Simulation summary

VAu$_{2}$CS in No. 187 by SevenNet-0 (machine-learned potential) (remark: doubtful: it relaxed to a cell whose proportions differ from the given one's by over 8%) => E$_{f}$ 0.63 eV atom⁻¹